Task: estimate the DFT (r2SCAN) result for DyGaPd in Pnma.
Answer: bulk modulus 105 GPa

Task: estimate the r2SCAN+rVV10 result for La4N2PtTe2 in C2/m.
Answer: bulk modulus 59 GPa

Q: What does DFT (r2SCAN) give for Au3Ca2CuGa4 in P-4m2?
A: The bulk modulus is 84 GPa.

Q: What does DFT (r2SCAN) give for CRh3Y in Pm-3m?
A: The bulk modulus is 213 GPa.

Q: What does r2SCAN+rVV10 give for P3Sr2 in P2_1/c?
A: The bulk modulus is 47 GPa.

Q: What does r2SCAN+rVV10 give for In3P in R-3m?
A: The bulk modulus is 52 GPa.

Task: estimate the DFT (r2SCAN) result for CoInZr3 in C2/m.
Answer: bulk modulus 101 GPa

Task: estimate the r2SCAN+U result for Fe4MgO16P4 in P-1.
Answer: bulk modulus 45 GPa

Q: What does DFT (r2SCAN) give for Zr2Ru5InSi2 in P4/mbm?
A: The bulk modulus is 209 GPa.

Q: What does DFT (r2SCAN) give for Au2LaZn5 in Immm?
A: The bulk modulus is 91 GPa.

Q: What does DFT (r2SCAN) give for Zr4Mo3 in P6/mmm?
A: The bulk modulus is 147 GPa.

Task: estimate the DFT (r2SCAN) result for AlSb2Ti5 in I4/mcm.
Answer: bulk modulus 125 GPa

Q: What does DFT (r2SCAN) give for Hf2NZn in R-3m?
A: The bulk modulus is 154 GPa.

Q: What does r2SCAN+rVV10 give for La4Sb2AsS in P2/m?
A: The bulk modulus is 66 GPa.

Q: What does DFT (r2SCAN) give for Cu3In2O16P4 in P2_1/c?
A: The bulk modulus is 96 GPa.

Q: What does DFT (r2SCAN) give for AgCa6Zn5 in Cmmm?
A: The bulk modulus is 38 GPa.

Q: What does DFT (r2SCAN) give for Y2Mg7 in R-3m?
A: The bulk modulus is 42 GPa.

Q: What does DFT (r2SCAN) give for IrPtRhTa in Pmmm?
A: The bulk modulus is 309 GPa.

Task: estimate the r2SCAN+rVV10 result for Sb2SeTeY4 in P2/m.
Answer: bulk modulus 70 GPa

Q: What does DFT (r2SCAN) give for Mn5Ru3 in Cmmm?
A: The bulk modulus is 158 GPa.

Q: What does DFT (r2SCAN) give for Zn(H2PO2)2·H2O in P21/c?
A: The bulk modulus is 35 GPa.

Task: estimate the DFT (r2SCAN) result for CrMn3V4 in P4/mmm.
Answer: bulk modulus 100 GPa

Task: estimate the DFT (r2SCAN) result for MnGeN2 in Pna21.
Answer: bulk modulus 167 GPa

Q: What does DFT (r2SCAN) give for CuCrSe2 in R3m?
A: The bulk modulus is 84 GPa.

Q: What does DFT (r2SCAN) give for Sr4PtAu3 in Pmm2?
A: The bulk modulus is 46 GPa.

Task: estimate the DFT (r2SCAN) result for Al4AuCa2Cu3 in P-4m2.
Answer: bulk modulus 80 GPa

Q: What does DFT (r2SCAN) give for Bi2HfNi4Sb2Zr2 in I-42m?
A: The bulk modulus is 113 GPa.

Task: estimate the r2SCAN+U result for BiCoIrO6 in P42nm.
Answer: bulk modulus 167 GPa

Task: estimate the r2SCAN+rVV10 result for Ag3TeSe2 in P21/m.
Answer: bulk modulus 42 GPa

Q: What does DFT (r2SCAN) give for Bi3Ni2 in R-3c?
A: The bulk modulus is 83 GPa.

Task: estimate the DFT (r2SCAN) result for CrS3V in R-3.
Answer: bulk modulus 96 GPa

Task: estimate the DFT (r2SCAN) result for Se4TiV2 in C2/m.
Answer: bulk modulus 72 GPa